Task: estimate the r²SCAN result for a GePO₃N(11̄1) slab in P1, #1.
Answer: surface energy σ 1.26 J m⁻²

Task: estimate the r²SCAN result for a CaSiTeO₆(101̄3) slab in P6̄c2, #188 (remark: may be polar).
Answer: surface energy σ 1.25 J m⁻²

Q: What does r²SCAN give for an Er₂O₆S(101) slab in C2/c, #15?
A: The surface energy σ is 0.84 J m⁻².

Task: estimate the PBEsol result for a BiSF(110) slab in P4/nmm, #129.
Answer: surface energy σ 0.46 J m⁻²